| crystal | space group | system | functional | atomic volume [Å³/atom] |
|---|---|---|---|---|
| Tm2SbTe3 | P-4m2 | - | r2SCAN+rVV10 | 27.6 |
| TcSi22O44(SO4) | C2 | - | DFT (r2SCAN) | 12.8 |
| LaAg7Al6O14 | R-3 | - | DFT (r2SCAN) | 12.0 |
| ThNH | P4/nmm | - | DFT (r2SCAN) | 15.8 |
| Bi31MoAs16S31Cl | Pm | - | r2SCAN+rVV10 | 25.6 |
| Ni3PtGe4 | Pm | - | DFT (r2SCAN) | 14.1 |
| Ca4IrIn | P-1 | - | DFT (r2SCAN) | 29.7 |
| HfGe2O6 | P-31m | - | DFT (r2SCAN) | 10.3 |
| Re3Pd | P63/mmc | no spin | DFT (r2SCAN) | 14.6 |
| EuPt2Si2 | I4/mmm | - | DFT (r2SCAN) | 17.8 |
| ordered MoGa0.5Al0.5Ge | C2 | - | DFT (r2SCAN) | 15.0 |
| Y2Zr2N3 | R-3m | - | DFT (r2SCAN) | 15.4 |
| Ti4Mn3Fe3Ni2 | P-6m2 | - | DFT (r2SCAN) | 13.7 |
| Li2GaBS4 | I-4 | - | hybrid DFT (HSE06) | 17.4 |
| ScBe4C2N | R3m | - | DFT (r2SCAN) | 7.9 |
| Sr3LuScO6 | R-3c | - | DFT (r2SCAN) | 14.7 |